Computed values

CCl₃F₃Ge (space group C2/m, no. 12) | r²SCAN+D3(BJ) (remark: doubtful) | harmonic average of the effective mass of holes over crystal directions 4.695 m₀
As2S2Se (space group R3m), +1% biaxial strain in the (0001) plane | HSE06+D3 | a-axis length 3.672 angstrom | lattice constant c 27.33 angstrom | volumetric mass density 4.572 g/cm³ | average nearest-neighbor distance ⟨d_NN⟩ 2.561 angstrom | smallest first-neighbour distance of selenium 2.578 angstrom | longest Se–X distance (X = first-shell neighbor) 2.578 angstrom